Computed values

dissociation C$_4$H$_7$NO$_4$ ⇌ C$_4$H$_6$NO$_4$⁻ + H⁺ in water, ligand, in any protonation state: L-aspartate by PBE0-D3(BJ)/SMD//B3LYP-D4 with no outer waters and a literature proton hydration energy (remark: the same calculation in ωB97M-V/SMD missed its lab check; the method's mean absolute error on like measurements is 3.8 log units) => ionisation constant pKa at 25 °C 7.9